formula, space group, functional, spontaneous magnetization [T], electron spin polarisation at ε_F [%]
Cs8PaO6, R-3, r²SCAN+rVV10, 0.016, 1